N diffusion within the Σ5 symmetric tilt grain boundary with (210) boundary plane and [001] tilt axis in fcc Au; DFT-r2SCAN (remark: this method missed its lab check); segregation energy from its most stable site in bulk Au (negative if bound) -0.59 eV